NaLiSiH6 (P312), neutral antisite Li on the Si sublattice, supercell size: 72 atoms
functional: r²SCAN
maximum host-atom displacement Δr_max: 0.868 angstrom